Relaxed structures from a DFT study of these cases:
- a layer of atomic N on the Ni/Si-terminated NiSi(010) surface; axes b < a < c, 5.2 N atoms/nm²
- subsurface interstitial N under the Ni/Si-terminated NiSi(010) surface; axes b < a < c
- inward diffusion of N at the Ni/Si-terminated NiSi(010) surface; axes b < a < c
- outward diffusion of N at the Ni/Si-terminated NiSi(010) surface; axes b < a < c
- the transition state for diffusion of N into the Ni/Si-terminated NiSi(010) surface; axes b < a < c

They can include metastable forms, forms that only their symmetry keeps from distorting, and reference structures, such as a clean host or a free molecule. Many lattices were held, and may come from another functional. Learned potentials proposed many of the starting structures, and made any amorphous part.

A slab (3 N, 28 Ni and 28 Si atoms), relaxed in rev-vdW-DF2 with the first 16 atoms held:
59
Lattice="7.6088 0 0 -0.6272 7.5829 0 0 0 23.6" pbc="T T F"
Ni 6.301 1.15 5.5
Ni 0.941 2.583 5.5
Si 3.208 2.787 5.5
Si 6.317 3.427 5.5
Ni 2.183 4.942 5.5
Ni 4.431 6.374 5.5
Si 6.699 6.578 5.5
Si 2.199 7.218 5.5
Si 4.782 0.365 7.181
Si 0.283 1.005 7.181
Ni 2.55 1.209 7.181
Ni 4.799 2.641 7.181
Si 0.664 4.156 7.181
Si 3.774 4.796 7.181
Ni 6.041 5 7.181
Ni 0.681 6.433 7.181
Si 3.2 2.794 8.84
Si 6.323 3.41 8.833
Si 6.687 6.591 8.83
Si 2.212 7.207 8.831
Ni 6.289 1.139 8.878
Ni 0.931 2.57 8.879
Ni 2.174 4.933 8.875
Ni 4.424 6.365 8.872
Si 4.764 0.369 10.536
Si 0.28 0.974 10.538
Ni 2.556 1.205 10.508
Ni 4.802 2.645 10.533
Si 0.635 4.162 10.522
Si 3.783 4.771 10.528
Ni 6.048 5.005 10.5
Ni 0.682 6.439 10.503
Ni 6.29 1.139 12.217
Ni 0.938 2.568 12.154
Si 3.217 2.772 12.225
Si 6.305 3.423 12.206
Ni 2.172 4.928 12.156
Ni 4.433 6.375 12.178
Si 6.711 6.549 12.217
Si 2.195 7.211 12.211
Si 0.31 0.97 13.821
Ni 2.588 1.201 13.849
Si 0.66 4.11 13.844
Si 3.728 4.821 13.834
Ni 6.036 4.994 13.834
Si 4.77 0.325 13.902
Ni 0.693 6.437 13.859
Ni 4.811 2.646 13.958
Ni 6.36 1.012 15.418
Ni 0.861 2.519 15.461
Ni 2.136 4.845 15.462
Ni 4.319 6.336 15.52
Si 3.253 2.915 15.586
Si 6.37 3.434 15.568
Si 6.825 6.596 15.831
Si 2.295 7.37 15.806
N 5.917 5.113 15.987
N 0.933 6.332 16.022
N 2.486 1.46 16.09

A slab (3 N, 28 Ni and 28 Si atoms), relaxed in rev-vdW-DF2 with the first 16 atoms held:
59
Lattice="7.6088 0 0 -0.6272 7.5829 0 0 0 23.6" pbc="T T F"
Ni 6.301 1.15 5.5
Ni 0.941 2.583 5.5
Si 3.208 2.787 5.5
Si 6.317 3.427 5.5
Ni 2.183 4.942 5.5
Ni 4.431 6.374 5.5
Si 6.699 6.578 5.5
Si 2.199 7.218 5.5
Si 4.782 0.365 7.181
Si 0.283 1.005 7.181
Ni 2.55 1.209 7.181
Ni 4.799 2.641 7.181
Si 0.664 4.156 7.181
Si 3.774 4.796 7.181
Ni 6.041 5 7.181
Ni 0.681 6.433 7.181
Si 3.205 2.794 8.844
Si 6.318 3.413 8.835
Si 6.685 6.575 8.828
Si 2.212 7.212 8.835
Ni 6.287 1.142 8.87
Ni 0.935 2.572 8.885
Ni 2.175 4.929 8.883
Ni 4.423 6.363 8.869
Si 4.759 0.386 10.528
Si 0.283 0.977 10.517
Ni 2.565 1.215 10.517
Si 0.63 4.146 10.547
Si 3.782 4.78 10.535
Ni 6.048 4.989 10.523
Ni 0.697 6.426 10.488
Ni 4.789 2.662 10.555
Ni 0.975 2.518 12.146
Ni 4.375 6.386 12.144
Si 6.691 6.626 12.096
Ni 6.287 1.157 12.211
Si 6.329 3.4 12.203
Ni 2.171 4.93 12.162
Si 2.197 7.223 12.199
Si 3.241 2.78 12.274
N 6.692 4.262 13.727
Ni 0.751 6.514 13.823
Si 0.269 0.956 13.896
Ni 2.525 1.181 13.916
Si 0.867 4.095 13.851
Si 4.767 0.254 13.971
Si 3.745 4.842 13.981
Ni 4.641 2.542 14.079
Ni 5.867 6.013 14.078
Si 6.263 3.591 15.406
Ni 6.318 1.04 15.492
Ni 0.773 2.542 15.482
Si 3.024 2.874 15.589
Ni 2.024 4.92 15.561
Si 2.176 7.354 15.697
Ni 4.174 6.376 15.751
N 5.834 5.216 16.087
N 0.858 6.392 16.24
Si 6.761 6.686 16.181

A slab (3 N, 28 Ni and 28 Si atoms), relaxed in rev-vdW-DF2 with the first 16 atoms held:
59
Lattice="7.6088 0 0 -0.6272 7.5829 0 0 0 23.6" pbc="T T F"
Ni 6.301 1.15 5.5
Ni 0.941 2.583 5.5
Si 3.208 2.787 5.5
Si 6.317 3.427 5.5
Ni 2.183 4.942 5.5
Ni 4.431 6.374 5.5
Si 6.699 6.578 5.5
Si 2.199 7.218 5.5
Si 4.782 0.365 7.181
Si 0.283 1.005 7.181
Ni 2.55 1.209 7.181
Ni 4.799 2.641 7.181
Si 0.664 4.156 7.181
Si 3.774 4.796 7.181
Ni 6.041 5 7.181
Ni 0.681 6.433 7.181
Si 3.194 2.79 8.839
Si 6.317 3.416 8.845
Si 6.68 6.579 8.825
Si 2.218 7.215 8.824
Ni 6.29 1.144 8.875
Ni 0.924 2.572 8.886
Ni 2.176 4.926 8.875
Ni 4.425 6.363 8.868
Si 4.742 0.396 10.507
Ni 2.521 1.229 10.518
Si 3.806 4.775 10.514
Ni 6.06 4.98 10.543
Ni 0.721 6.423 10.455
Si 0.265 0.989 10.553
Ni 4.772 2.655 10.557
Si 0.667 4.143 10.563
Ni 4.394 6.413 12.114
Si 6.736 6.574 12.072
Ni 6.258 1.134 12.194
Ni 2.277 4.918 12.172
Si 2.209 7.22 12.169
Ni 0.815 2.605 12.295
Si 3.143 2.704 12.264
Si 6.207 3.419 12.257
N 5.537 4.07 13.819
Si 0.793 4.267 13.825
Ni 0.793 6.474 13.804
Si 0.192 0.846 13.919
Ni 2.478 1.131 13.933
Si 3.852 4.899 13.936
Si 4.789 0.163 13.999
Ni 4.618 2.349 14.05
Ni 5.982 6.218 14.116
Ni 0.693 2.624 15.259
Si 2.951 2.805 15.506
Si 6.262 3.621 15.462
Ni 2.134 4.894 15.533
Ni 6.32 1.013 15.582
Ni 4.236 6.32 15.78
Si 2.239 7.334 15.753
N 5.874 5.216 16.183
Si 6.85 6.652 16.247
N 0.951 6.34 16.289

A slab (3 N, 28 Ni and 28 Si atoms), relaxed in rev-vdW-DF2 with the first 16 atoms held:
59
Lattice="7.6088 0 0 -0.6272 7.5829 0 0 0 23.6" pbc="T T F"
Ni 6.301 1.15 5.5
Ni 0.941 2.583 5.5
Si 3.208 2.787 5.5
Si 6.317 3.427 5.5
Ni 2.183 4.942 5.5
Ni 4.431 6.374 5.5
Si 6.699 6.578 5.5
Si 2.199 7.218 5.5
Si 4.782 0.365 7.181
Si 0.283 1.005 7.181
Ni 2.55 1.209 7.181
Ni 4.799 2.641 7.181
Si 0.664 4.156 7.181
Si 3.774 4.796 7.181
Ni 6.041 5 7.181
Ni 0.681 6.433 7.181
Si 3.198 2.786 8.842
Si 6.325 3.415 8.837
Si 6.68 6.58 8.835
Si 2.206 7.214 8.836
Ni 6.294 1.143 8.867
Ni 0.93 2.565 8.88
Ni 2.175 4.927 8.869
Ni 4.418 6.365 8.876
Si 4.758 0.423 10.497
Ni 2.54 1.224 10.529
Ni 4.81 2.661 10.546
Si 0.628 4.136 10.533
Si 3.776 4.754 10.524
Ni 6.06 4.982 10.519
Ni 0.686 6.425 10.487
Si 0.266 0.981 10.552
Ni 4.41 6.411 11.982
Ni 0.929 2.554 12.201
Ni 2.157 4.898 12.161
Si 6.748 6.541 12.211
Si 2.173 7.193 12.187
Ni 6.307 1.13 12.271
Si 3.23 2.769 12.255
Si 6.293 3.42 12.267
Si 0.308 0.944 13.903
Ni 2.613 1.139 13.915
Si 0.684 4.143 13.883
Ni 6.152 5.002 13.908
Ni 0.74 6.459 13.911
Si 4.824 0.283 13.992
Si 3.492 4.661 14.034
N 4.489 6.079 13.966
Ni 4.754 2.669 14.05
Ni 0.84 2.531 15.434
Ni 6.352 1.046 15.513
Si 3.097 2.761 15.723
Si 6.338 3.441 15.702
Ni 2.011 4.841 15.67
Ni 4.247 6.363 15.939
Si 6.791 6.601 15.945
Si 2.27 7.453 15.896
N 5.944 5.093 16.137
N 0.905 6.411 16.142

A slab (3 N, 28 Ni and 28 Si atoms), relaxed in rev-vdW-DF2 with the first 16 atoms held:
59
Lattice="7.6088 0 0 -0.6272 7.5829 0 0 0 23.6" pbc="T T F"
Ni 6.301 1.15 5.5
Ni 0.941 2.583 5.5
Si 3.208 2.787 5.5
Si 6.317 3.427 5.5
Ni 2.183 4.942 5.5
Ni 4.431 6.374 5.5
Si 6.699 6.578 5.5
Si 2.199 7.218 5.5
Si 4.782 0.365 7.181
Si 0.283 1.005 7.181
Ni 2.55 1.209 7.181
Ni 4.799 2.641 7.181
Si 0.664 4.156 7.181
Si 3.774 4.796 7.181
Ni 6.041 5 7.181
Ni 0.681 6.433 7.181
Si 3.169 2.807 8.819
Si 6.32 3.423 8.837
Ni 4.44 6.348 8.844
Si 2.216 7.205 8.827
Ni 6.313 1.141 8.903
Ni 0.911 2.572 8.904
Ni 2.162 4.926 8.857
Si 6.7 6.6 8.853
Si 4.727 0.343 10.446
Ni 4.766 2.696 10.445
Ni 2.567 1.209 10.53
Si 3.769 4.796 10.525
Ni 6.046 5.02 10.519
Ni 0.723 6.401 10.475
Si 0.323 0.977 10.56
Si 0.637 4.151 10.556
N 7.268 0.581 12.182
Ni 1.102 2.688 12.191
Ni 2.212 4.947 12.191
Ni 4.336 6.326 12.242
Si 2.174 7.212 12.247
Ni 5.481 1.279 12.335
Si 3.354 2.74 12.304
Si 6.285 3.413 12.272
Si 6.749 6.355 12.254
Si 0.319 0.945 13.825
Si 0.636 4.144 13.851
Ni 6.01 5.02 13.936
Ni 2.568 1.154 13.986
Si 3.674 4.787 13.979
Ni 0.715 6.417 13.96
Si 4.74 0.234 14.134
Ni 4.727 2.671 14.21
Ni 0.773 2.547 15.386
Ni 6.379 1.027 15.45
Si 2.999 2.86 15.613
Ni 2.022 4.863 15.562
Si 6.316 3.452 15.714
Ni 4.284 6.243 15.68
Si 2.27 7.301 15.785
Si 6.779 6.632 15.951
N 5.903 5.129 16.105
N 0.879 6.367 16.159

A slab (3 N, 28 Ni and 28 Si atoms), relaxed in rev-vdW-DF2 with the first 16 atoms held:
59
Lattice="7.6088 0 0 -0.6272 7.5829 0 0 0 23.6" pbc="T T F"
Ni 6.301 1.15 5.5
Ni 0.941 2.583 5.5
Si 3.208 2.787 5.5
Si 6.317 3.427 5.5
Ni 2.183 4.942 5.5
Ni 4.431 6.374 5.5
Si 6.699 6.578 5.5
Si 2.199 7.218 5.5
Si 4.782 0.365 7.181
Si 0.283 1.005 7.181
Ni 2.55 1.209 7.181
Ni 4.799 2.641 7.181
Si 0.664 4.156 7.181
Si 3.774 4.796 7.181
Ni 6.041 5 7.181
Ni 0.681 6.433 7.181
Si 6.332 3.358 8.794
Ni 2.169 4.946 8.845
Si 6.69 6.585 8.841
Si 2.221 7.243 8.847
Ni 6.28 1.116 8.904
Ni 0.95 2.549 8.876
Si 3.208 2.779 8.857
Ni 4.407 6.378 8.895
Ni 6.063 4.91 10.326
Si 0.677 4.17 10.503
Si 3.728 4.797 10.531
Ni 0.723 6.474 10.495
Si 4.772 0.344 10.612
Si 0.279 1.011 10.561
Ni 2.567 1.226 10.596
Ni 4.763 2.649 10.597
Ni 0.857 2.66 12.244
Ni 2.127 4.941 12.24
Ni 6.308 1.136 12.281
Si 3.192 2.83 12.303
Si 6.231 3.475 12.284
N 5.927 5.311 12.293
Si 6.948 6.722 12.294
Si 2.169 7.235 12.312
Ni 4.316 6.379 12.369
Si 4.753 0.406 14.009
Si 0.281 1.057 13.989
Ni 2.538 1.271 13.965
Si 0.71 4.175 14.007
Ni 4.759 2.699 14.065
Si 3.588 4.768 14.085
Ni 0.706 6.52 14.05
Ni 6.042 5.018 14.168
Ni 6.318 1.073 15.578
Ni 0.824 2.591 15.578
Ni 4.311 6.365 15.579
Ni 2.056 4.889 15.708
Si 3.113 2.813 15.77
Si 6.308 3.428 15.83
Si 2.295 7.436 15.816
Si 6.79 6.67 16.027
N 5.907 5.151 16.144
N 0.916 6.453 16.21

A slab (3 N, 28 Ni and 28 Si atoms), relaxed in rev-vdW-DF2 with the first 16 atoms held:
59
Lattice="7.6088 0 0 -0.6272 7.5829 0 0 0 23.6" pbc="T T F"
Ni 6.301 1.15 5.5
Ni 0.941 2.583 5.5
Si 3.208 2.787 5.5
Si 6.317 3.427 5.5
Ni 2.183 4.942 5.5
Ni 4.431 6.374 5.5
Si 6.699 6.578 5.5
Si 2.199 7.218 5.5
Si 4.782 0.365 7.181
Si 0.283 1.005 7.181
Ni 2.55 1.209 7.181
Ni 4.799 2.641 7.181
Si 0.664 4.156 7.181
Si 3.774 4.796 7.181
Ni 6.041 5 7.181
Ni 0.681 6.433 7.181
Si 3.187 2.807 8.831
Si 6.299 3.406 8.848
Si 6.696 6.567 8.842
Si 2.23 7.197 8.827
Ni 6.256 1.145 8.86
Ni 0.923 2.579 8.897
Ni 2.195 4.932 8.914
Ni 4.453 6.352 8.854
Si 4.765 0.356 10.533
Si 0.233 0.949 10.476
Ni 2.548 1.202 10.462
Ni 0.688 6.46 10.493
Ni 4.705 2.672 10.565
Si 0.743 4.163 10.566
Si 3.869 4.878 10.556
Ni 6.149 4.919 10.588
N 1.534 3.691 12.153
Ni 2.383 5.343 12.202
Si 6.76 6.549 12.242
Ni 6.199 1.034 12.26
Si 3.112 2.673 12.276
Si 6.205 3.293 12.262
Ni 4.492 6.432 12.265
Si 2.14 7.464 12.283
Ni 0.723 2.03 12.39
Si 0.705 4.147 13.774
Ni 6.111 4.921 13.819
Si 3.787 4.856 13.938
Ni 0.678 6.443 13.937
Si 4.799 0.35 14.03
Ni 4.718 2.665 14.026
Si 0.2 0.808 14.115
Ni 2.56 1.187 14.096
Ni 0.81 2.584 15.366
Ni 2.07 4.884 15.443
Si 3.055 2.906 15.605
Si 6.325 3.43 15.639
Ni 4.36 6.298 15.605
Ni 6.29 1.024 15.661
Si 2.304 7.235 15.72
N 5.928 5.1 16.044
Si 6.832 6.576 15.974
N 0.928 6.331 16.231

A slab (3 N, 28 Ni and 28 Si atoms), relaxed in rev-vdW-DF2 with the first 16 atoms held:
59
Lattice="7.6088 0 0 -0.6272 7.5829 0 0 0 23.6" pbc="T T F"
Ni 6.301 1.15 5.5
Ni 0.941 2.583 5.5
Si 3.208 2.787 5.5
Si 6.317 3.427 5.5
Ni 2.183 4.942 5.5
Ni 4.431 6.374 5.5
Si 6.699 6.578 5.5
Si 2.199 7.218 5.5
Si 4.782 0.365 7.181
Si 0.283 1.005 7.181
Ni 2.55 1.209 7.181
Ni 4.799 2.641 7.181
Si 0.664 4.156 7.181
Si 3.774 4.796 7.181
Ni 6.041 5 7.181
Ni 0.681 6.433 7.181
Si 3.19 2.79 8.833
Si 6.33 3.416 8.83
Si 6.686 6.59 8.831
Si 2.207 7.211 8.841
Ni 6.291 1.142 8.872
Ni 0.93 2.57 8.878
Ni 2.171 4.932 8.878
Ni 4.423 6.365 8.875
Si 4.755 0.372 10.529
Si 0.289 0.986 10.536
Ni 2.553 1.212 10.534
Ni 4.803 2.648 10.5
Si 0.633 4.15 10.537
Si 3.781 4.766 10.522
Ni 6.048 5.001 10.504
Ni 0.676 6.437 10.507
Ni 6.301 1.152 12.177
Ni 0.93 2.571 12.214
Si 3.206 2.774 12.207
Si 6.287 3.436 12.219
Ni 2.168 4.938 12.153
Ni 4.418 6.362 12.154
Si 6.691 6.573 12.213
Si 2.182 7.225 12.227
Si 4.809 0.32 13.833
Ni 4.794 2.635 13.835
Si 0.627 4.18 13.819
Si 3.728 4.79 13.844
Si 0.244 0.99 13.9
Ni 6.044 5.013 13.859
Ni 0.668 6.471 13.852
Ni 2.553 1.222 13.958
Ni 0.796 2.632 15.417
Ni 6.272 1.038 15.516
Ni 2.126 4.858 15.459
Ni 4.337 6.322 15.462
Si 3.21 2.841 15.569
Si 2.322 7.279 15.592
Si 6.322 3.556 15.835
Si 6.841 6.69 15.811
N 4.92 2.528 15.987
N 5.919 5.246 16.02
N 0.936 6.389 16.088

A slab (3 N, 28 Ni and 28 Si atoms), relaxed in rev-vdW-DF2 with the first 16 atoms held:
59
Lattice="7.6088 0 0 -0.6272 7.5829 0 0 0 23.6" pbc="T T F"
Ni 6.301 1.15 5.5
Ni 0.941 2.583 5.5
Si 3.208 2.787 5.5
Si 6.317 3.427 5.5
Ni 2.183 4.942 5.5
Ni 4.431 6.374 5.5
Si 6.699 6.578 5.5
Si 2.199 7.218 5.5
Si 4.782 0.365 7.181
Si 0.283 1.005 7.181
Ni 2.55 1.209 7.181
Ni 4.799 2.641 7.181
Si 0.664 4.156 7.181
Si 3.774 4.796 7.181
Ni 6.041 5 7.181
Ni 0.681 6.433 7.181
Si 3.201 2.788 8.847
Si 6.318 3.406 8.833
Si 6.686 6.586 8.83
Si 2.204 7.213 8.843
Ni 6.289 1.139 8.868
Ni 0.932 2.57 8.876
Ni 2.171 4.931 8.875
Ni 4.421 6.367 8.863
Si 4.762 0.376 10.524
Si 0.283 0.99 10.529
Ni 2.559 1.215 10.537
Si 0.628 4.143 10.532
Si 3.782 4.777 10.519
Ni 6.04 4.995 10.489
Ni 0.676 6.432 10.51
Ni 4.795 2.654 10.554
Ni 2.174 4.913 12.14
Ni 6.275 1.164 12.195
Ni 0.935 2.549 12.198
Si 6.304 3.432 12.226
Ni 4.42 6.394 12.184
Si 6.655 6.571 12.156
Si 2.229 7.193 12.189
Si 3.21 2.765 12.27
Ni 0.64 6.423 13.707
Si 0.27 0.89 13.819
Si 0.7 4.159 13.838
Si 3.787 4.856 13.794
Ni 6.079 5.013 13.828
Si 4.844 0.431 13.938
Ni 2.565 1.115 13.903
Ni 4.742 2.745 14.052
N 3.07 5.527 15.234
Ni 0.826 2.449 15.309
Ni 6.392 1.109 15.491
Si 2.285 7.093 15.501
Si 3.036 2.718 15.597
Si 6.432 3.519 15.621
Ni 4.615 6.544 15.614
Si 6.952 6.671 15.888
Ni 1.633 4.561 15.975
N 6.038 5.187 16.032
N 0.962 6.426 16.413

A slab (3 N, 28 Ni and 28 Si atoms), relaxed in rev-vdW-DF2 with the first 16 atoms held:
59
Lattice="7.6088 0 0 -0.6272 7.5829 0 0 0 23.6" pbc="T T F"
Ni 6.301 1.15 5.5
Ni 0.941 2.583 5.5
Si 3.208 2.787 5.5
Si 6.317 3.427 5.5
Ni 2.183 4.942 5.5
Ni 4.431 6.374 5.5
Si 6.699 6.578 5.5
Si 2.199 7.218 5.5
Si 4.782 0.365 7.181
Si 0.283 1.005 7.181
Ni 2.55 1.209 7.181
Ni 4.799 2.641 7.181
Si 0.664 4.156 7.181
Si 3.774 4.796 7.181
Ni 6.041 5 7.181
Ni 0.681 6.433 7.181
Si 3.195 2.789 8.844
Si 6.32 3.412 8.836
Si 6.685 6.582 8.833
Si 2.206 7.215 8.843
Ni 6.289 1.139 8.876
Ni 0.93 2.569 8.88
Ni 2.171 4.934 8.867
Ni 4.42 6.367 8.865
Si 4.762 0.361 10.537
Si 0.282 0.982 10.533
Ni 2.557 1.21 10.546
Ni 4.796 2.646 10.534
Si 0.637 4.155 10.529
Si 3.778 4.782 10.519
Ni 6.038 5 10.505
Ni 0.681 6.435 10.508
Ni 6.282 1.136 12.191
Ni 0.938 2.564 12.18
Si 3.224 2.777 12.245
Si 6.291 3.405 12.207
Ni 2.182 4.934 12.163
Ni 4.406 6.386 12.218
Si 6.676 6.584 12.185
Si 2.199 7.21 12.222
Si 0.265 0.944 13.847
Si 0.655 4.182 13.77
Si 3.775 4.766 13.792
Ni 6.052 5.003 13.79
Ni 0.661 6.461 13.795
Si 4.777 0.349 13.935
Ni 2.547 1.215 13.883
Ni 4.794 2.654 13.982
Ni 0.884 2.53 15.348
Ni 6.297 1.113 15.447
N 3.181 4.723 15.503
Si 6.426 3.568 15.612
Ni 4.262 6.345 15.625
Si 3.126 2.945 15.689
Si 2.169 7.386 15.666
Ni 1.298 4.873 15.807
Si 6.806 6.78 15.877
N 5.95 5.264 15.958
N 0.837 6.613 16.452

A slab (3 N, 28 Ni and 28 Si atoms), relaxed in rev-vdW-DF2 with the first 16 atoms held:
59
Lattice="7.6088 0 0 -0.6272 7.5829 0 0 0 23.6" pbc="T T F"
Ni 6.301 1.15 5.5
Ni 0.941 2.583 5.5
Si 3.208 2.787 5.5
Si 6.317 3.427 5.5
Ni 2.183 4.942 5.5
Ni 4.431 6.374 5.5
Si 6.699 6.578 5.5
Si 2.199 7.218 5.5
Si 4.782 0.365 7.181
Si 0.283 1.005 7.181
Ni 2.55 1.209 7.181
Ni 4.799 2.641 7.181
Si 0.664 4.156 7.181
Si 3.774 4.796 7.181
Ni 6.041 5 7.181
Ni 0.681 6.433 7.181
Si 3.157 2.79 8.819
Si 6.324 3.417 8.839
Si 6.707 6.595 8.835
Ni 6.304 1.125 8.888
Ni 0.919 2.566 8.903
Ni 2.157 4.946 8.871
Ni 4.425 6.358 8.853
Si 2.191 7.22 8.855
Ni 4.74 2.652 10.365
Si 4.757 0.305 10.533
Si 0.654 4.166 10.548
Si 3.771 4.815 10.527
Ni 6.058 5.047 10.496
Si 0.284 0.986 10.572
Ni 2.561 1.189 10.605
Ni 0.689 6.445 10.562
Ni 6.294 1.075 12.212
Ni 2.235 4.875 12.247
Ni 0.878 2.617 12.251
Si 3.254 2.74 12.323
Si 6.381 3.707 12.305
Ni 4.406 6.341 12.289
Si 6.701 6.578 12.283
Si 2.209 7.192 12.3
N 5.073 2.574 12.374
Si 0.261 0.991 13.931
Ni 2.544 1.206 13.963
Si 0.656 4.191 13.958
Ni 6.037 5.12 14.027
Ni 0.681 6.502 13.952
Si 4.776 0.301 14.065
Si 3.674 4.832 14.097
Ni 4.692 2.682 14.365
Ni 0.76 2.577 15.508
Ni 6.339 1.062 15.568
Ni 2.015 4.918 15.648
Si 2.979 2.859 15.745
Ni 4.285 6.352 15.712
Si 6.312 3.521 15.775
Si 2.274 7.422 15.818
Si 6.809 6.697 16.023
N 5.907 5.21 16.163
N 0.908 6.447 16.21

A slab (3 N, 28 Ni and 28 Si atoms), relaxed in rev-vdW-DF2 with the first 16 atoms held:
59
Lattice="7.6088 0 0 -0.6272 7.5829 0 0 0 23.6" pbc="T T F"
Ni 6.301 1.15 5.5
Ni 0.941 2.583 5.5
Si 3.208 2.787 5.5
Si 6.317 3.427 5.5
Ni 2.183 4.942 5.5
Ni 4.431 6.374 5.5
Si 6.699 6.578 5.5
Si 2.199 7.218 5.5
Si 4.782 0.365 7.181
Si 0.283 1.005 7.181
Ni 2.55 1.209 7.181
Ni 4.799 2.641 7.181
Si 0.664 4.156 7.181
Si 3.774 4.796 7.181
Ni 6.041 5 7.181
Ni 0.681 6.433 7.181
Si 3.176 2.792 8.819
Si 6.329 3.421 8.835
Si 6.684 6.585 8.833
Si 2.218 7.217 8.842
Ni 6.307 1.139 8.871
Ni 0.925 2.567 8.889
Ni 2.153 4.937 8.861
Ni 4.424 6.369 8.879
Ni 4.792 2.652 10.45
Si 4.803 0.402 10.544
Ni 2.578 1.202 10.544
Si 0.602 4.14 10.548
Si 3.746 4.778 10.504
Ni 6.032 4.982 10.53
Ni 0.681 6.442 10.486
Si 0.298 0.998 10.561
Ni 2.095 4.955 12.122
Ni 4.463 6.379 12.128
Ni 6.343 1.167 12.224
Si 3.172 2.785 12.175
Si 6.756 6.561 12.2
Si 2.243 7.218 12.221
Ni 0.924 2.583 12.277
Si 6.022 3.463 12.365
N 4.413 3.538 13.252
Si 0.55 4.202 13.82
Si 0.308 0.881 13.901
Si 3.634 5.015 13.868
Ni 0.804 6.464 13.892
Si 4.928 0.149 13.959
Ni 2.615 1.111 13.98
Ni 6.127 5.333 14.015
Ni 4.91 2.264 14.548
Ni 0.846 2.547 15.322
Ni 2.116 4.795 15.485
Ni 6.474 0.854 15.625
Si 3.065 2.784 15.622
Ni 4.384 6.206 15.639
Si 6.42 3.424 15.723
Si 2.375 7.246 15.731
N 5.996 5.082 16.115
Si 6.939 6.558 16.075
N 1.027 6.273 16.186
